Simulation summary

Q: What does HSE give for Ge incorporated on the Al sublattice in Ca5Ag2Al (Fmmm) (1 in 4)?
A: The average DOS within approximately ±0.4 eV of the Fermi level is 0.535 states/eV per atom.

Task: estimate the r2SCAN+D3(BJ)+SOC result for Ti incorporated on the Ta sublattice (site 2 of 2) in HfTaNbC3 (P4mm) (1 in 8).
Answer: average DOS within approximately ±0.4 eV of the Fermi level 0.285 states/eV per atom

Q: What does r2SCAN-L give for Mn5Si3-type Y5Si3?
A: The average DOS within approximately ±0.4 eV of the Fermi level is 0.595 states/eV per atom.

Task: estimate the MS0 result for Mg substituting for Zr in AlB2-type ZrB2 (P6/mmm) (1 in 8).
Answer: average DOS within approximately ±0.4 eV of the Fermi level 0.131 states/eV per atom

Task: estimate the GGA-PBEsol result for a neutral Mg-on-Zn antisite in Mg6ZnAl (P3m1) (72-atom cell).
Answer: average DOS within approximately ±0.4 eV of the Fermi level 0.403 states/eV per atom

Task: estimate the r²SCAN result for TiNi2Si2 (I4/mmm).
Answer: average DOS within approximately ±0.4 eV of the Fermi level 0.655 states/eV per atom

Q: What does r2SCAN+D3(BJ) give for Y2ZnSi (C2/m)?
A: The average DOS within approximately ±0.4 eV of the Fermi level is 0.447 states/eV per atom.

Q: What does vdW-DF2 give for Fe substituting for Co (next to 9 Co and 3 Ru) in Ru2Co5Ni3 (P3m1) (20% Fe)?
A: The average DOS within approximately ±0.4 eV of the Fermi level is 1.238 states/eV per atom, the spin polarisation of the electronic states near the Fermi level is -27.87 % and the largest atomic spin magnetic moment is 1.679 Bohr magnetons.

Q: What does DFT-LDA give for Se incorporated on the As sublattice (next to 6 In) in In5AlAs3Sb3 (Amm2) (1 in 12)?
A: The average DOS within approximately ±0.4 eV of the Fermi level is 0.366 states/eV per atom.

Task: estimate the GGA-PBEsol result for Zn substituting for Cu in Ca4Cu (Cc) (1 in 6).
Answer: average DOS within approximately ±0.4 eV of the Fermi level 0.969 states/eV per atom

Task: estimate the HSE result for B substituting for O in La2BiO2 (I4/mmm) (1 in 10).
Answer: average DOS within approximately ±0.4 eV of the Fermi level 0.150 states/eV per atom

Q: What does r2SCAN+rVV10 give for a neutral Co vacancy in CoCuAl6 (Pmmm) (32-atom cell)?
A: The average DOS within approximately ±0.4 eV of the Fermi level is 0.403 states/eV per atom.